Simulation summary

Calculations on HfZr3Nb4N8 in P-6m2 with PET-MAD-S 1.6 (machine-learned potential) yield a formation energy from the elements of -1.66 eV atom⁻¹.

With PBEsol, we obtain for triclinic Li2Ga2AlGe in P1, No. 1 a formation energy from the elements of -0.20 eV atom⁻¹.

Calculations on tetragonal FeCo4 in I4/mmm, No. 139 with revPBE (remark: doubtful: it includes the strain energy of another functional's geometry) yield a formation energy from the elements of 0.05 eV atom⁻¹.

Calculations on a 2D form of β-plumbous oxide (1L) with rev-vdW-DF2 (remark: doubtful: it includes the strain energy of another functional's geometry) yield a formation energy from the elements of -1.22 eV atom⁻¹.

Calculations on orthorhombic SrMgO2 in Pnma, No. 62 with MACE-MPA-0 (machine-learned potential) yield a formation energy from the elements of -2.75 eV atom⁻¹.

Calculations on a 2D form of monoclinic Bi4SSeTe4 in C2/m, No. 12 (1L) with PET-OMAD-S+D3(BJ) (machine-learned potential) yield a formation energy from the elements of -0.19 eV atom⁻¹.

With SevenNet-0 (machine-learned potential), we obtain for rhombohedral InAlPBi in R3m, No. 160 a formation energy from the elements of -0.10 eV atom⁻¹.

Calculations on WMo3S6Se2 in Pm with PET-OMat-S+D3(BJ) (machine-learned potential) yield a formation energy from the elements of -0.91 eV atom⁻¹.